* tetragonal Ir<sub>3</sub>Ni (100) (space group I4/mmm), 9.4 Å film: LDA vacuum work function 5.49 eV
* Rh<sub>2</sub>Sc<sub>7</sub>Se<sub>2</sub>, (010)-oriented film, about 14 Å thick (on the ordered crystal's own axes): PBEsol vacuum work function 3.88 eV
* AuCuPdSn<sub>2</sub>, (11-20)-oriented film, about 9 Å thick (on the ordered crystal's own axes): PBEsol vacuum work function 4.54 eV
* monoclinic IrNiSe<sub>4</sub> (space group C2/m), free-standing 2D crystal, 3 layers: rVV10 vacuum work function 5.45 eV
* monoclinic Al<sub>2</sub>Cu (010) (space group P2<sub>1</sub>/m), 9.7 Å film: HSE06 vacuum work function 4.34 eV
* tetragonal Se<sub>4</sub>Ta (110) (space group P4/mcc), 8.3 Å film: r2SCAN vacuum work function 4.11 eV
* tetragonal MoNb<sub>5</sub>Ti<sub>2</sub> (100) (space group I4/mmm), 9.1 Å film: r2SCAN vacuum work function 4.58 eV
* monoclinic B<sub>2</sub>MoNi (010) (space group P2<sub>1</sub>/m), 7.6 Å film: LDA vacuum work function 5.07 eV
* CuPtZr<sub>4</sub>, (100)-oriented film, about 10 Å thick, with Ti for the outermost Zr: PBEsol vacuum work function 3.70 eV
* tetragonal ordered Ta<sub>2</sub>W<sub>0.5</sub>Mo<sub>2.5</sub> (110) (space group P4/mmm), 6.8 Å film: PBEsol vacuum work function 4.74 eV
* trigonal PdSSe (space group P3m1), free-standing 2D crystal, 2 layers: r²SCAN+D3(BJ) (remark: doubtful) vacuum work function 4.93 eV
* hexagonal Al<sub>5</sub>PdY<sub>3</sub> (10-10) (space group P-62m), 12.1 Å film: PBEsol vacuum work function 3.38 eV